At the r2SCAN level, Au₂Ba₃Zn₃ (Cmcm) shows a Ba 5p orbital occupancy per atom of 6.0, a band center ε_5p − E_F of occupied Ba states of -14.16 eV, an Au 5d orbital occupancy per atom of 9.8, a band center ε_5d − E_F of occupied Au states of -4.75 eV, a Zn 3d orbital occupancy per atom of 10 and a band center ε_3d − E_F of occupied Zn states of -7.52 eV.

At the r2SCAN level, FeGa₂Nb₆ (P6̄2m) shows a Nb 4d orbital occupancy per atom of 4.2, a band center ε_4d − E_F of occupied Nb states of -1.95 eV, a Fe 3d orbital occupancy per atom of 6.8, a band center ε_3d − E_F of occupied Fe states of -2.25 eV, a Ga 4s orbital occupancy per atom of 1.0 and a band center ε_4s − E_F of occupied Ga states of -6.90 eV.

According to r2SCAN, CaMg14Al (Amm2) has an Al 3p orbital occupancy per atom of 3.6 and a band center ε_3p − E_F of occupied Al states of -2.20 eV.

At the r2SCAN+rVV10 level, C16H12BrFO2S (P-1) shows a C 2p orbital occupancy per atom of 2.7, a VBM-referenced center of mass of the occupied C 2p partial DOS of -4.88 eV, a H 1s orbital occupancy per atom of 0.7, a VBM-referenced center of mass of the occupied H 1s partial DOS of -5.46 eV, an O 2p orbital occupancy per atom of 4.4 and a VBM-referenced center of mass of the occupied O 2p partial DOS of -4.06 eV.

At the r2SCAN+rVV10 level, Ba₃Br₄EuF₄ (P4mm) shows a Ba 5p orbital occupancy per atom of 5.9, a VBM-referenced center of mass of the occupied Ba 5p partial DOS of -14.39 eV, a Eu 5d orbital occupancy per atom of 0.7, a VBM-referenced center of mass of the occupied Eu 5d partial DOS of -6.13 eV, a Eu 4f orbital occupancy per atom of 7.0 and a VBM-referenced center of mass of the occupied Eu 4f partial DOS of -0.08 eV.

According to r2SCAN+rVV10, C16H30Cl4N4O2U (P-1) has a N 2p orbital occupancy per atom of 3.0, a VBM-referenced center of mass of the occupied N 2p partial DOS of -5.50 eV, a H 1s orbital occupancy per atom of 0.7, a VBM-referenced center of mass of the occupied H 1s partial DOS of -4.69 eV, a U 6d orbital occupancy per atom of 1.8 and a VBM-referenced center of mass of the occupied U 6d partial DOS of -2.66 eV.

According to r2SCAN, Rh2CuSb (I4/mmm) has a Rh 4d orbital occupancy per atom of 8.6, a band center ε_4d − E_F of occupied Rh states of -2.76 eV, a Cu 3d orbital occupancy per atom of 9.8, a band center ε_3d − E_F of occupied Cu states of -2.75 eV, a Sb 5s orbital occupancy per atom of 1.5 and a band center ε_5s − E_F of occupied Sb states of -11.13 eV.

According to r2SCAN+U, BaCoO₆Os (P312) has an O 2p orbital occupancy per atom of 4.9 and a VBM-referenced center of mass of the occupied O 2p partial DOS of -3.81 eV.

According to r2SCAN, InLa₂Y (P4/mmm) has a La 5d orbital occupancy per atom of 2.4, a band center ε_5d − E_F of occupied La states of -1.09 eV, a La 4f orbital occupancy per atom of 0.1, a band center ε_4f − E_F of occupied La states of -0.68 eV, an Y 4d orbital occupancy per atom of 1.8 and a band center ε_4d − E_F of occupied Y states of -0.97 eV.

At the r2SCAN+rVV10 level, SrSbSe2F (P4/nmm) shows a F 2p orbital occupancy per atom of 5.8 and a band center ε_2p − E_F of occupied F states of -5.49 eV.

According to r2SCAN+U, Bi₂CeO₄Te (P4/mmm) has a Te 5p orbital occupancy per atom of 4.7 and a band center ε_5p − E_F of occupied Te states of -1.89 eV.

According to r2SCAN+U, Rb2Ni(SeO4)2·6H2O (P21/c) has a Se 4p orbital occupancy per atom of 1.4, a VBM-referenced center of mass of the occupied Se 4p partial DOS of -5.20 eV, an O 2p orbital occupancy per atom of 5.0 and a VBM-referenced center of mass of the occupied O 2p partial DOS of -2.94 eV.